When WNbB$_2$ (#26) is calculated with r²SCAN, the Re(ε) at 633 nm is -0.74 and the absorptive part ε$_2$ of the complex permittivity for 633 nm light is 17. When CuAu6Al (I4/mmm) is calculated with r²SCAN, the Re(ε) at 633 nm is -14 and the absorptive part ε$_2$ of the complex permittivity for 633 nm light is 5.9. We ran r²SCAN on tau-MnAl (P4/mmm) and found that its Re(ε) at 633 nm is -0.32 and its absorptive part ε$_2$ of the complex permittivity for 633 nm light is 18. We ran r²SCAN on Al$_2$CoTi (#123) and found that its Re(ε) at 633 nm is 2.2 and its absorptive part ε$_2$ of the complex permittivity for 633 nm light is 17. We ran r²SCAN on GaRu$_3$Mo$_2$ (#123) and found that its Re(ε) at 633 nm is 1.6 and its absorptive part ε$_2$ of the complex permittivity for 633 nm light is 40. When Au$_4$Ag$_5$Ca$_2$ (#69) is calculated with r²SCAN, the Re(ε) at 633 nm is -12 and the absorptive part ε$_2$ of the complex permittivity for 633 nm light is 12. When Rh$_3$Ta$_2$Mg (#123) is calculated with r²SCAN, the Re(ε) at 633 nm is -0.47 and the absorptive part ε$_2$ of the complex permittivity for 633 nm light is 23. When Rh$_7$Y$_3$Ge$_4$ (#12) is calculated with r²SCAN, the Re(ε) at 633 nm is -0.37 and the absorptive part ε$_2$ of the complex permittivity for 633 nm light is 24. When La2Pt2In (Cmmm) is calculated with r²SCAN, the Re(ε) at 633 nm is -1.3 and the absorptive part ε$_2$ of the complex permittivity for 633 nm light is 14. When In$_2$Au$_8$Y (#12) is calculated with r²SCAN, the Re(ε) at 633 nm is -9.3 and the absorptive part ε$_2$ of the complex permittivity for 633 nm light is 19. We ran r²SCAN on GaZnCuRh (#47) and found that its Re(ε) at 633 nm is -4.8 and its absorptive part ε$_2$ of the complex permittivity for 633 nm light is 7.8. When NdPd2Si2 (I4/mmm) is calculated with r²SCAN, the Re(ε) at 633 nm is -4.2 and the absorptive part ε$_2$ of the complex permittivity for 633 nm light is 9.2. When IrNi$_3$Y$_2$Si$_4$ (#115) is calculated with r²SCAN, the Re(ε) at 633 nm is -0.65 and the absorptive part ε$_2$ of the complex permittivity for 633 nm light is 16. When Ag$_2$Mg$_3$La (#12) is calculated with r²SCAN, the Re(ε) at 633 nm is -11 and the absorptive part ε$_2$ of the complex permittivity for 633 nm light is 14. We ran r²SCAN on Sn$_5$Sr$_3$ (#63) and found that its Re(ε) at 633 nm is 6.0 and its absorptive part ε$_2$ of the complex permittivity for 633 nm light is 24. We ran r²SCAN on Al$_4$ZrSc (#216) and found that its Re(ε) at 633 nm is 3.6 and its absorptive part ε$_2$ of the complex permittivity for 633 nm light is 37. We ran r²SCAN+rVV10 on Bi$_5$Pd$_2$Ba$_4$ (#10) and found that its Re(ε) at 633 nm is 1.9 and its absorptive part ε$_2$ of the complex permittivity for 633 nm light is 11. We ran r²SCAN on Zr5TaSi4 (P4/m) and found that its Re(ε) at 633 nm is 2.8 and its absorptive part ε$_2$ of the complex permittivity for 633 nm light is 19. We ran r²SCAN on Al$_3$ZnY$_2$ (#194) and found that its Re(ε) at 633 nm is 0.76 and its absorptive part ε$_2$ of the complex permittivity for 633 nm light is 22. When In$_3$Cu$_7$Y$_2$ (#10) is calculated with r²SCAN, the Re(ε) at 633 nm is -5.4 and the absorptive part ε$_2$ of the complex permittivity for 633 nm light is 9.2. When Rh$_6$VSb (#123) is calculated with r²SCAN, the Re(ε) at 633 nm is -14 and the absorptive part ε$_2$ of the complex permittivity for 633 nm light is 53. We ran r²SCAN on NaBa3Os2O9 (P63/mmc) and found that its Re(ε) at 633 nm is 8.2 and its absorptive part ε$_2$ of the complex permittivity for 633 nm light is 1.5. When ScCu6Zn6 (Immm) is calculated with r²SCAN, the Re(ε) at 633 nm is -16 and the absorptive part ε$_2$ of the complex permittivity for 633 nm light is 13. When Mo$_3$KTe$_3$ (#176) is calculated with r²SCAN+rVV10, the Re(ε) at 633 nm is 15 and the absorptive part ε$_2$ of the complex permittivity for 633 nm light is 8.0. We ran r²SCAN+rVV10 on BiSnIn$_2$ (#99) and found that its Re(ε) at 633 nm is -35 and its absorptive part ε$_2$ of the complex permittivity for 633 nm light is 27. When IrSc$_3$B$_7$ (#63) is calculated with r²SCAN, the Re(ε) at 633 nm is 8.1 and the absorptive part ε$_2$ of the complex permittivity for 633 nm light is 14. We ran r²SCAN+rVV10 on ThSiTe (#139) and found that its Re(ε) at 633 nm is 11 and its absorptive part ε$_2$ of the complex permittivity for 633 nm light is 8.7. We ran r²SCAN on Zn$_4$Cu$_3$Ca$_2$ (#69) and found that its Re(ε) at 633 nm is -14 and its absorptive part ε$_2$ of the complex permittivity for 633 nm light is 17. When Au$_6$PdSc (#12) is calculated with r²SCAN, the Re(ε) at 633 nm is -1.3 and the absorptive part ε$_2$ of the complex permittivity for 633 nm light is 15. When Sn$_6$Ga$_2$Ba (#123) is calculated with r²SCAN, the Re(ε) at 633 nm is -25 and the absorptive part ε$_2$ of the complex permittivity for 633 nm light is 39. We ran r²SCAN on PdMg$_{11}$Ca (#12) and found that its Re(ε) at 633 nm is -20 and its absorptive part ε$_2$ of the complex permittivity for 633 nm light is 14. We ran r²SCAN on MoCo3Al2 (P4/mmm) and found that its Re(ε) at 633 nm is 2.4 and its absorptive part ε$_2$ of the complex permittivity for 633 nm light is 21.